Simulation summary

When the O-site Cl dopant in a-InGaZnO4 (3 K/ps quench) (at an O site originally bonded to Zn at 1.98 Å, In at 2.15 Å, In at 2.17 Å, In at 2.19 Å, Fermi level at the conduction band minimum, against ½Cl2 and ½O2) is calculated with HSE06 (relaxed in HSE06) (remark: a learned potential made the glass; not checked against measurements; one site in one model), the E_form, charge state +1 is 2.09 eV.